ωB97M-V/SMD//B3LYP-D4 with no outer waters run on [Sn(C3H3O4)(H2O)3]⁺(aq), distorted seesaw, singlet, ligand bound by 1 carboxyl O, protonated at carboxyl O; ligand, in any protonation state: malonate finished: intrinsic atomic orbital charge on Sn = 1.23 e, intrinsic atomic orbital charge on the malonate ligand = -0.57 e, mean intrinsic atomic orbital charge per water ligand = 0.11 e, intrinsic atomic orbital charge on the most positive H = 0.436 e